Simulation summary

DFT-PBEsol predicts that Cr<sub>2</sub>Nb<sub>2</sub>CN [P4mm] has a density of electronic states g(E) within roughly 0.4 eV on either side of the Fermi level of 0.450 states/eV per atom. DFT-PBE predicts that a neutral Ti monovacancy (site 1 of 2) in ordered Hf<sub>0.5</sub>Ti<sub>0.5</sub>N [P2/m] (simulation box of 24 atoms) has a density of electronic states g(E) within roughly 0.4 eV on either side of the Fermi level of 0.335 states/eV per atom.